Computed values

rev-vdW-DF2 gives an ordered monolayer of the thiol C12H10S (R-SH → RS* + ½ H2, R = biphenyl-4-yl) on clean Ag(111) (3.97 molecules/nm², 2 per cell) (remark: this kind of calculation missed its lab check; without the metal adatoms that real thiolates bind; such changes were mostly too negative) a work-function modification Δϕ due to the coating of -0.64 eV.
LAK on r2SCAN geometries predicts that an H atom (neighbours Ga at 1.66 Å (which has 3 O), In at 2.26 Å (5 O); nearest O at 2.65 and 2.79 Å) at an O vacancy holding two H (charge +2; as one H on metal and a hydroxyl; the missing O was bonded to 2 In and 1 Ga; nearest metals Ga at 1.9 Å, In at 2.3 Å, In at 2.3 Å, Ga at 3.6 Å and In at 3.7 Å) in amorphous In-Ga mixed oxide with a molar In-to-Ga ratio of 1:1 (remark: such values missed their lab check, which had only other elements; a learned potential made the glass) has a quadrupolar coupling C_Q(²H) of 0.062 MHz and a quadrupolar asymmetry of 0.23.
PBEsol predicts that polar Pca2₁ HfO₂ containing B on 12.5% of cation sites together with compensating O-site vacancies on 3.12% of O sites (unstressed, disorder represented by a single Hf₂₈B₄O₆₂ quasirandom cell) (remark: not checked against measurements) has a Hill average of the bulk modulus, K_H of 170 GPa and a Hill average of the shear modulus, μ_H of 79 GPa.
r2SCAN predicts that He trapped at a vacancy of Ti in TiN (Fm-3m) (He next to 6 N) (remark: not checked against measurements) has an interstitial He–vacancy binding energy without zero-point correction (positive = attractive) of 3.94 eV and an E_b of interstitial He to the vacancy (with ZPE, E_b > 0 for attraction) of 3.98 eV.
r2SCAN gives a Ga atom (neighbours O at 1.82, 1.84, 1.85 and 1.89 Å; nearest metal Zn at 2.85 Å; 2.38 Å from the defect) at interstitial H (charge +1; as a hydroxyl; nearest metals Ga at 2.4 Å, Zn at 2.4 Å, Ga at 2.6 Å, In at 2.9 Å and Ga at 3.1 Å) in amorphous In-Ga-Zn oxide (In:Ga:Zn = 1:3:6) (remark: not checked against measurements; a learned potential made the glass; without the cell's charged background, about 0.2 eV higher per unit of positive charge; with the core hole its sign may differ) an initial-state Ga 1s binding energy relative to the average for gallium in the defect-free film of 0.05 eV and a Ga 1s binding energy shift in the initial-state approximation, relative to the same atom without the defect of 0.51 eV.
BEEF-vdW on rev-vdW-DF2 geometries predicts that an ordered monolayer of the thiol C11H24S (R-SH → RS* + H*, R = undecyl, H* on a surface anion) on TiO₂(101) (anatase, clean surface) (5.17 molecules/nm², 2 per cell) (remark: not checked against measurements; protons moved, so the layer isn't quite the equation's product) has a per-molecule reaction energy ΔE_r (from the uncoated surface and gaseous reactant, ΔE_r < 0 favorable) of -0.90 eV.
optB88-vdW//rev-vdW-DF2 predicts that the SiH₂Cl₂* → SiH₂Cl* + Cl* step on the Si-terminated IrSi(011) slab (axes b < a < c) (remark: not checked against measurements) has a reaction energy at infinite separation of the adsorbed species of -1.59 eV.
r2SCAN+rVV10//rev-vdW-DF2 predicts that cyclo-C(CH)CCHCHCH adsorbed on Pt(111) (remark: the same calculation in rev-vdW-DF2 missed its lab check) has a ΔE_f [CH₄(g)/H₂(g) reference] of 7.10 eV.
scalar-relativistic r2SCAN predicts that a single gas-phase pair of neutral P and Lu atoms (lowest state found, φ defined by V(r) = (Z_1Z_2e²/4πε_0r)φ(r)) (remark: not checked against measurements) has a V(r)/[Z₁Z₂e²/(4πε₀r)] at a separation of 0.25 Å of 0.163, a V(r)/[Z₁Z₂e²/(4πε₀r)] at a separation of 0.3 Å of 0.124, a V(r)/[Z₁Z₂e²/(4πε₀r)] at a separation of 0.35 Å of 0.0962, a V(r)/[Z₁Z₂e²/(4πε₀r)] at a separation of 0.4 Å of 0.0763, a V(r)/[Z₁Z₂e²/(4πε₀r)] at a separation of 0.45 Å of 0.0611 and a V(r)/[Z₁Z₂e²/(4πε₀r)] at a separation of 0.5 Å of 0.0490.
r2SCAN predicts that the point defect Bᵢ in alpha-quartz SiO₂ (P3₂21, trigonal) (in the lowest-energy configuration along its migration path) (remark: a rival form or path lies close; not checked against measurements) has a lowest eigenvalue of the elastic dipole tensor in charge state +3, with the Fermi level at the VBM (positive for lattice expansion) of -2.9 eV, a median eigenvalue of P_ij for q = +3 and E_F = E_v (positive = lattice expansion) of -1.3 eV and a largest principal value of the elastic dipole tensor in charge state +3 with the Fermi level at the VBM (positive for lattice expansion) of -0.7 eV.
r2SCAN+rVV10 predicts that the point defect Wᵢ in AlSb (remark: the spin is unsure; a lower state may be missing) has an unpaired-electron count n_unp at a net charge of +2 of 2, an unpaired-electron count n_unp at a net charge of +1 of 1, an unpaired-electron count n_unp at a net charge of 0 of 0.0, an unpaired-electron count n_unp at a net charge of -1 of 1, a local magnetic moment on the W atom in charge state +2, within its PAW sphere of 1.33 Bohr magnetons and a local magnetic moment on the W atom in charge state +1, within its PAW sphere of 0.67 Bohr magnetons.
r2SCAN+rVV10 predicts that interstitial C at the coincidence interface of NiAl(110) with two sheets of graphene (solute density one per 1.04 nm², 9:20 coincidence cell, 30° rotation, graphene strained by 0.8% and -1.2%) (remark: not checked against measurements; an idealized interface, with no sites tried inside the graphene) has a lowest segregation energy relative to an interstitial site in bulk NiAl (negative = favored) of -2.17 eV.